Computed values

alpha-quartz silicon dioxide [No. 154], (0001)-oriented surface, d_slab = 5.5 Å | LDA | electron affinity: 4.95 eV [measured: SiO2 (phase not stated): electron affinity 0.9 eV]
CdI2-type tin(IV) selenide, freestanding sheet, 2 ML | PBE0@PBE | electron affinity: 4.83 eV [measured: SnSe2 (P-3m1): electron affinity 5.18 eV (n-type)]
In₂GaP₃ [No. 44], (1 0 0)-oriented surface, d_slab = 8.1 Å | PBEsol | electron affinity: 4.02 eV
LuScAlN₃ [No. 44], (0 1 0)-oriented surface, d_slab = 4.5 Å | r2SCAN | electron affinity: 1.98 eV